Calculated properties

HISS predicts that C12H14Ru (P2_12_12_1) (4.5 GPa) has a theoretical Eg of 4.26 eV.

MN15 predicts that Ti2SnPtS8 (titanium tin platinum sulfide) (P3m1) (under biaxial strain of -0.8% in the (0001) plane) (remark: doubtful: the k-points may have missed a band edge, or a crossing of bands) has a theoretical Eg of 2.56 eV.